Simulation summary

1. Ta₂NbWMo₂ (Cmmm, orthorhombic): HSE06 (remark: without LO-TO splitting) highest-frequency Γ mode without LO–TO splitting 249 cm-1
2. Ga₅As₄Sb (R3m, rhombohedral): PET-OMAD-S (machine-learned potential) cell volume per atom 23.8 Å³/atom
3. Hf₃Ru₂Co (P4/mmm, tetragonal): PBEsol (remark: without LO-TO splitting) highest-frequency Γ mode without LO–TO splitting 207 cm-1
4. Ga₂AlP₂As (P3̄m1, trigonal), at 4.5 GPa: r²SCAN cell volume per atom 16.6 Å³/atom
5. KAgO (P4/nmm): SevenNet-l3i5 (machine-learned potential) (remark: doubtful: the cell is unstable against strain in DFT) C11 17.59 GPa, C12 85.58 GPa, C13 30.09 GPa, C33 52.60 GPa, C44 12.20 GPa
6. niobium(II) oxide (NbO) (Pm3̄m, cubic): r²SCAN unit-cell edge length a 4.218 Å, D_calc 7.229 g/cc, mean nearest-neighbour distance 2.109 Å, shortest bond length from Nb to its first coordination sphere 2.109 Å, distance from niobium to the furthest atom in its first coordination sphere 2.109 Å; vs lab value: a = 4.211 Å (cubic), density = 7.3 g/cm³ (X-ray)
7. VMnCd (I4mm, tetragonal): r²SCAN D_calc 8.307 g/cc, mean nearest-neighbour distance 2.507 Å, unit-cell edge length a 3.003 Å, c 9.681 Å, average distance from the Cd site to its 14 nearest neighbors 2.912 Å
8. manganese diselenide (MnSe₂) (P6₃/mmc, hexagonal): HSE06 (remark: not the ground state) calculated bandgap energy 0.00 eV
9. Cu₂CdTiS₄ (I4̄2m, tetragonal), -1.5% uniaxial strain along [100], other dimensions held: PBEsol (remark: doubtful) ⟨ε_∞⟩ 11.25, direction-averaged n(0) 3.354
10. Mo₈Pd (I4/mmm, tetragonal): BLYP electronic density of states near the Fermi level (within about 0.2 eV) 0.983 states/eV per atom
11. LiSn₂I₅ (C2, monoclinic): optB88-vdW bulk elastic modulus 13 GPa
12. MgYAg₂ (Fm3̄m, cubic): LDA electronic density of states near the Fermi level (within about 0.2 eV) 0.775 states/eV per atom, Fermi velocity averaged over the Fermi surface 4.904 10⁵ m/s